First-principles data

Q: What does r2SCAN+rVV10 give for an isolated AlN(10-10) slab of 6 cation planes built from the P6_3mc wurtzite phase (3×2, bare, 1 Ga for Al per cell (92 Å²), dopants in the middle layers of the film) (remark: not checked against measurements)?
A: The solution energy (taking up wurtzite GaN and giving off wurtzite AlN) is 0.042 eV per Ga and the vacuum-level step change abs(ΔE_vac(doped) − ΔE_vac(undoped)) is 0.00 eV.